Simulation summary

single Nb atom on free-standing monolayer 1H-WSe2 with one Se of the top layer substituted by O, at its deepest site by r2SCAN+rVV10 (remark: at its deepest site the atom has taken the place of one W, which it pushed off; a lower state that displaces an atom of the sheet isn't counted) => shortest Nb-W distance 2.54 angstrom